First-principles data

When Cl substituting for S (Cl_S) (next to 4 Y) in KY2CuS4 in Cmcm (1 in 16) is calculated with DFT-PBEsol, the lattice constant a is 3.901 Å, the b-axis lattice constant is 13.25 Å, the c-axis lattice parameter is 13.53 Å, the ⟨dNN⟩ (dopant site, 4-fold coordination) is 2.862 Å and the atomic volume change ΔΩ/Ω0 is -0.385 %.

We ran DFT-r2SCAN on CoPtNi in I4mm and found that its total magnetic moment per atom is 0.99 μB per atom.

When the G-phase MnAl12(001) surface (3.7 Å film) is calculated with DFT-PBEsol, the workfunction is 4.09 eV.

We ran DFT-PBE on Ag substituting for Cd (Ag_Cd) in ZrCd2 in Fd-3m (1 in 16) and found that its lattice constant a is 7.988 Å, its ⟨dNN⟩ (dopant site, 6-fold coordination) is 2.788 Å and its atomic volume change ΔΩ/Ω0 is -0.499 %.

We ran DFT (LDA) on Sr2MoCrO6 in P4/mmm (remark: not the ground state) and found that its DOS within ~0.4 eV of EF is 0.352 states/eV per atom, its spin polarization P close to the Fermi level is 33.56 % and its maximum site-projected spin moment is 1.992 μ_B.

When NaCl-type LuBi is calculated with DFT-PBE, the DOS within ~0.2 eV of EF is 0.144 states/eV per atom.

We ran PBE+D3(BJ) on Te in P4/mmm and found that its DOS within ~0.4 eV of EF is 0.580 states/eV per atom.

We ran DFT-PBEsol on the CoNiGeSi(010) surface in Pmc21 (17.5 Å film) and found that its E_surf is 2.22 J/m².

When SrPd2PAs in P4mm is calculated with DFT-PBE, the bulk elastic modulus is 71 GPa.

When Ge substituting for B (Ge_B) in BaGaBO3H2 in P63/m (16.7% Ge) is calculated with PBE0@PBE, the calculated widest gap in the density of states around EF is 2.884 eV, the calculated E_gap (HOMO-LUMO) is 1.978 eV, the net spin magnetic moment per cell is 1 μ_B and the maximum site-projected spin moment is 0.129 μ_B.

When As substituting for S (next to 1 Ti and 2 Zr) in ZrTiS2Se2 in Pm (1 in 8) is calculated with r2SCAN+D3(BJ), the DOS within ~0.4 eV of EF is 0.185 states/eV per atom.

We ran DFT-PBE on the (110) surface of CrTiCN in P4/mmm (8.3 Å film) (remark: doubtful) and found that its DOS within ~0.2 eV of EF is 0.747 states/eV per atom.